Calculated properties

compound  symmetry  functional  strongest infrared line [cm-1]  strongest infrared line's intensity [km/mol]  total infrared intensity [km/mol]  highest polar longitudinal frequency [cm-1]
Zr2RuPdSb2  I-42d, no. 122  r2SCAN  217  891  2328  251